First-principles data

crystal, symmetry, method, remark, result
cubic CsAlO2, Fd-3m, r²SCAN, -, E_f -2.77 eV atom⁻¹
Fm-3m Au(110) on Ibam Ba2ZnAs2(010), -, r2SCAN+rVV10, this method failed a lab check: work of separation, work per unit area to separate the interface into two free surfaces 1.55 J/m²